With HSE06, we obtain for substitutional Ge paired with substitutional Zn in Si-I (charge +1, spin 3/2, about C3v symmetry, nucleus: Ge with 3 Si at 2.39 Å and 1 Zn at 2.49 Å, part of the defect, 2.49 Å from the atom with the most spin) (remark: the ground state is unsure; probably depends on the cell's size; sensitive to the k-mesh) a net spin on the atom (in its Voronoi cell) of 0.261 electrons, a net s spin on the atom (in its PAW sphere) of 0.010 electrons, a net p spin on the atom (in its PAW sphere) of 0.152 electrons and a net d spin on the atom (in its PAW sphere) of 0.005 electrons.